{"compound": "cubic Cs3NaS", "space_group": "Pm-3m", "method": "SOGGA", "remark": "without LO-TO splitting", "highest zone-center phonon frequency [cm⁻¹]": 119}
{"compound": "cubic lead titanium oxide (PbTiO3)", "space_group": "Pm-3m", "system": "keeping the PbWO3 lattice", "method": "r2SCAN", "remark": "without LO-TO splitting", "highest zone-center phonon frequency [cm⁻¹]": 445, "experiment": "unstrained PbTiO3 (tetragonal, P4mm): highest zone-centre phonon 794 cm⁻¹ (single crystal, A1(LO3) mode, Raman)"}
{"compound": "Pt5Au", "space_group": "P4/mmm", "method": "PBEsol", "remark": "without LO-TO splitting", "highest zone-center phonon frequency [cm⁻¹]": 191}
{"compound": "tetragonal AlSc2Zn", "space_group": "P4/mmm", "system": "under biaxial strain of +3% in the (110) plane", "method": "r2SCAN", "remark": "without LO-TO splitting", "highest zone-center phonon frequency [cm⁻¹]": 269}
{"compound": "orthorhombic H2KP", "space_group": "Imm2", "method": "SOGGA", "remark": "without LO-TO splitting", "highest zone-center phonon frequency [cm⁻¹]": 2257}
{"compound": "monoclinic CdHg5Se2Te4", "space_group": "Cm", "system": "at 3 GPa", "method": "r2SCAN", "remark": "without LO-TO splitting", "highest zone-center phonon frequency [cm⁻¹]": 182}
{"compound": "tetragonal K2NbO4Rb", "space_group": "I-4", "method": "PBEsol", "remark": "without LO-TO splitting", "highest zone-center phonon frequency [cm⁻¹]": 799}
{"compound": "BaSr2MgSi2O8", "space_group": "P-3m1", "method": "PBEsol", "remark": "without LO-TO splitting", "highest zone-center phonon frequency [cm⁻¹]": 992}
{"compound": "rhombohedral KNS3", "space_group": "R3m", "method": "PBEsol", "remark": "without LO-TO splitting", "highest zone-center phonon frequency [cm⁻¹]": 807}
{"compound": "orthorhombic ordered Hg0.8Cd0.2Se0.8Te0.2", "space_group": "Imm2", "method": "Stillinger-Weber (force field)", "remark": "without LO-TO splitting", "highest zone-center phonon frequency [cm⁻¹]": 236}
{"compound": "tetragonal F5K2MoO", "space_group": "I4mm", "method": "r2SCAN", "remark": "without LO-TO splitting", "highest zone-center phonon frequency [cm⁻¹]": 964}
{"compound": "trigonal palladium ditelluride (PdTe2)", "space_group": "P-3m1", "method": "AM05", "remark": "without LO-TO splitting", "highest zone-center phonon frequency [cm⁻¹]": 180}
{"compound": "HfZrMoN2", "space_group": "R3m", "method": "PBEsol", "remark": "without LO-TO splitting", "highest zone-center phonon frequency [cm⁻¹]": 560}
{"compound": "orthorhombic ordered Mg0.75Cd0.25O", "space_group": "Cmmm", "method": "PET-OMat-S (machine-learned potential)", "remark": "without LO-TO splitting", "highest zone-center phonon frequency [cm⁻¹]": 554}
{"compound": "rhombohedral CaO6Pb2Ru", "space_group": "R-3", "method": "PBEsol", "remark": "without LO-TO splitting", "highest zone-center phonon frequency [cm⁻¹]": 683}
{"compound": "Sc3GaAlN5", "space_group": "I4mm", "method": "PET-OMat-S (machine-learned potential)", "remark": "without LO-TO splitting", "highest zone-center phonon frequency [cm⁻¹]": 744}
{"compound": "orthorhombic Ag3AuLa2", "space_group": "Pmm2", "system": "at 1 GPa", "method": "PET-OMat-S (machine-learned potential)", "remark": "without LO-TO splitting", "highest zone-center phonon frequency [cm⁻¹]": 160}
{"compound": "rhombohedral F6FeV", "space_group": "R-3", "system": "under biaxial strain of -1% in the (0001) plane", "method": "r2SCAN", "remark": "without LO-TO splitting", "highest zone-center phonon frequency [cm⁻¹]": 550}
{"compound": "cubic Ag2LiSi", "space_group": "Fm-3m", "method": "AM05", "remark": "without LO-TO splitting", "highest zone-center phonon frequency [cm⁻¹]": 363}
{"compound": "trigonal I6Li2Te", "space_group": "P-31m", "method": "HSE06+D3", "remark": "without LO-TO splitting", "highest zone-center phonon frequency [cm⁻¹]": 241}
{"compound": "MgScCu4", "space_group": "F-43m", "system": "+1% uniaxial strain along [111]", "method": "PBEsol", "remark": "without LO-TO splitting", "highest zone-center phonon frequency [cm⁻¹]": 306}
{"compound": "trigonal BaCdCl2H2O2", "space_group": "P3m1", "method": "r2SCAN", "remark": "without LO-TO splitting", "highest zone-center phonon frequency [cm⁻¹]": 3756}
{"compound": "triclinic La3S8Y", "space_group": "P1", "method": "PET-OMat-S (machine-learned potential)", "remark": "without LO-TO splitting", "highest zone-center phonon frequency [cm⁻¹]": 468}
{"compound": "tetragonal AsAu2CuS4", "space_group": "I-42m", "method": "PBEsol", "remark": "without LO-TO splitting", "highest zone-center phonon frequency [cm⁻¹]": 304}
{"compound": "hexagonal MoN5Nb4", "space_group": "P-6m2", "method": "PBEsol", "remark": "without LO-TO splitting", "highest zone-center phonon frequency [cm⁻¹]": 613}
{"compound": "orthorhombic lead tetrafluoride (PbF4)", "space_group": "Fdd2", "system": "keeping the ZrF4 lattice", "method": "PBEsol", "remark": "without LO-TO splitting", "highest zone-center phonon frequency [cm⁻¹]": 547}
{"compound": "rhombohedral ordered In0.4Al0.6As0.6P0.4", "space_group": "R3m", "system": "under biaxial strain of +1% in the (0001) plane", "method": "r2SCAN+D4", "remark": "without LO-TO splitting", "highest zone-center phonon frequency [cm⁻¹]": 451}
{"compound": "rhombohedral MgPb2SnTe4", "space_group": "R3m", "system": "under biaxial strain of -1% in the (11-20) plane", "method": "r2SCAN", "remark": "without LO-TO splitting", "highest zone-center phonon frequency [cm⁻¹]": 202}
{"compound": "monoclinic ordered In0.5Ga0.25Al0.25P", "space_group": "Pm", "system": "uniaxial [010] strain of -3%, laterally clamped", "method": "r2SCAN", "remark": "without LO-TO splitting", "highest zone-center phonon frequency [cm⁻¹]": 434}
{"compound": "rhombohedral ordered Sn0.25Ge0.75S0.5Se0.5", "space_group": "R3m", "method": "PET-OMat-S (machine-learned potential)", "remark": "without LO-TO splitting", "highest zone-center phonon frequency [cm⁻¹]": 260}
{"compound": "chalcopyrite cadmium tin phosphide", "space_group": "I-42d", "system": "under +2.25% shear between [001] and [100]", "method": "MACE-MPA-0 (machine-learned potential)", "remark": "without LO-TO splitting", "highest zone-center phonon frequency [cm⁻¹]": 314}
{"compound": "orthorhombic HKSn", "space_group": "Ama2", "method": "PBEsol", "remark": "without LO-TO splitting", "highest zone-center phonon frequency [cm⁻¹]": 1465}